NH3* → NH2* + H* on ethylbenzene-precovered Ru(0001) (1.3 molecules/nm²), 1.59 nm² cell, PhEt: ethylbenzene by r2SCAN+rVV10//rev-vdW-DF2 (remark: not checked against measurements) → reaction energy (each species adsorbed separately) -0.21 eV
surface reaction HBr_ads + O_ads → OH_ads + Br_ads on Mo(321) by rev-vdW-DF2 (remark: not checked against measurements) → reaction energy (each species adsorbed separately) -1.95 eV
Ir(111) at a terrace loading of 5.9 Cl/nm², etch step *IrCl3 + *Cl → IrCl4(g) (the Ir is an adatom, and takes Cl from the terrace), A = 1.02 nm² per surface cell by r2SCAN+rVV10 (remark: not checked against measurements) → reaction energy (to the adsorbed products, before desorption) 0.45 eV, reaction energy (to the adsorbed product in its lowest form found) -0.08 eV
the reaction HCl* → Cl* + H* on Rh(111) by optB88-vdW//rev-vdW-DF2 (remark: not checked against measurements) → reaction energy (each species adsorbed separately) -1.43 eV
H-covered Si(001)-2×1, strained by −3.0% in its plane, reaction H* + H* → H2(g) (recombinative desorption; both atoms leave one Si atom) with both atoms from the first of two neighbouring top atoms that aren't dimerised (SiH-H and SiH-H), 2.22 nm² cell by RPBE//r2SCAN+rVV10 (remark: not checked against measurements) → reaction energy (to the separated products) 1.21 eV, reaction energy (to the adsorbed products, before desorption) 1.23 eV, desorption energy of the gaseous product -0.02 eV
amorphous SiO2 with 4.1 OH per nm², reaction O-H* + Mo(NMe2)4 → O-Mo(NMe2)3* + HNMe2 (Mo(NMe2)4 = tetrakis(dimethylamido)molybdenum), 1.45 nm² cell by rev-vdW-DF2//r2SCAN+rVV10 (remark: not checked against measurements; one patch of a glass that a learned potential made; the slab has a lower form) → reaction energy (from the separated reactants to the separated products) -1.06 eV